formula  system  method  remark  ΔE_B(Zr 3d) relative to the same atom in the defect-free system [eV]
o-Hf0.5Zr0.5O2(100) on a-SiO2  Zr atom (bonded to 2 H at 1.89 to 1.91 Å and 6 O at 2.06 to 2.42 Å; bonded to the added H; 1.5 Å into the orthorhombic Hf0.5Zr0.5O2 from the interface) at an O vacancy with added 2 H (charge 0; 0.9 Å into the orthorhombic Hf0.5Zr0.5O2 from the interface) in a stack  r²SCAN ΔSCF on HSE06 geometries  atoms' shifts narrowly missed their lab check; one small model of the interface; the alloy is an ordered stand-in  -0.17